First-principles data

1. B3AlNP3 (Amm2, No. 38): r2SCAN GH 136.8 GPa, Young's modulus E in the Hill approximation 321.7 GPa, Poisson's ratio from the Hill-averaged bulk and shear moduli 0.176, estimated Vickers hardness (empirical correlation) 20.66 GPa, polycrystalline longitudinal elastic wave velocity vl 10.88 km/s, transverse sound velocity vt of the polycrystalline aggregate 6.826 km/s
2. Nb4VW3 (Cmmm, No. 65): MACE-MPA-0 (machine-learned potential) GH 71.56 GPa, Young's modulus E in the Hill approximation 195.1 GPa, maximum zone-centre vibrational frequency of the computational cell 258.3 cm^-1, ΔE_mix vs. Cmmm V5W3 and Cmmm Nb5W3 23.75 meV/atom, Poisson's ratio from the Hill-averaged bulk and shear moduli 0.363, polycrystalline longitudinal elastic wave velocity vl 5.256 km/s
3. Y2CoAl (P4/mmm, No. 123): PET-OMat-S (machine-learned potential) GH 31.45 GPa, Young's modulus E in the Hill approximation 81.96 GPa, elastic modulus C11 112.9 GPa, elastic modulus C12 39.98 GPa, elastic modulus C13 60.12 GPa, elastic modulus C33 80.15 GPa
4. Ba3Zn2P4 (C2/m): PET-OMAD-S (machine-learned potential) GH 29.61 GPa, Young's modulus E in the Hill approximation 73.02 GPa, Poisson's ratio from the Hill-averaged bulk and shear moduli 0.233, polycrystalline longitudinal elastic wave velocity vl 4.157 km/s, transverse sound velocity vt of the polycrystalline aggregate 2.453 km/s, θD from elastic constants 276.7 K